{"compound": "Ca2PbSiN4", "space_group": "I-42m", "system": "temperature: 300", "method": "HSE06 hybrid DFT", "lattice thermal conductivity along the most conductive direction at 300 K from the Boltzmann transport equation with HSE06 [W/m·K]": 19.55, "HSE06-BTE average κ_lat at 300 K with no isotope scattering [W/m·K]": 16.64, "4-phonon scattering normalised by total scattering for heat-transporting modes at 300 K (phonon Boltzmann equation, HSE06 hybrid DFT) [%]": 3.2, "phonon MFP at 50% of cumulative κL at 300 K from the HSE06 Boltzmann transport equation [nm]": 55.7, "HSE06 lattice thermal conductivity in the a direction at 300 K from the phonon BTE [W/m·K]": 19.55, "b-axis lattice thermal conductivity at 300 K (HSE06, phonon BTE) [W/m·K]": 19.55}
{"compound": "tetragonal Ag2BeGeO4", "space_group": "I-4, no. 82", "method": "HSE06 hybrid DFT", "lattice thermal conductivity along the most conductive direction at 300 K from the Boltzmann transport equation with HSE06 [W/m·K]": 2.41}
{"compound": "Si8Te7Se", "space_group": "R3m", "system": "temperature: 300", "method": "HSE06 hybrid DFT", "remark": "k-mesh untested", "lattice thermal conductivity along the most conductive direction at 300 K from the Boltzmann transport equation with HSE06 [W/m·K]": 4.41, "HSE06-BTE average κ_lat at 300 K with no isotope scattering [W/m·K]": 3.86, "HSE06 lattice thermal conductivity in the a direction at 300 K from the phonon BTE [W/m·K]": 4.41, "b-axis lattice thermal conductivity at 300 K (HSE06, phonon BTE) [W/m·K]": 4.41, "phonon thermal conductivity along c at 300 K from Boltzmann transport calculations with the HSE06 hybrid functional [W/m·K]": 2.52}
{"compound": "tetragonal MgCdZn2S4", "space_group": "I-42m, no. 121", "system": "temperature: 300", "method": "HSE06 hybrid DFT", "lattice thermal conductivity along the most conductive direction at 300 K from the Boltzmann transport equation with HSE06 [W/m·K]": 11.91, "HSE06-BTE average κ_lat at 300 K with no isotope scattering [W/m·K]": 12.18, "4-phonon scattering normalised by total scattering for heat-transporting modes at 300 K (phonon Boltzmann equation, HSE06 hybrid DFT) [%]": 11.9, "phonon MFP at 50% of cumulative κL at 300 K from the HSE06 Boltzmann transport equation [nm]": 232.8, "HSE06 lattice thermal conductivity in the a direction at 300 K from the phonon BTE [W/m·K]": 11.91, "b-axis lattice thermal conductivity at 300 K (HSE06, phonon BTE) [W/m·K]": 11.91}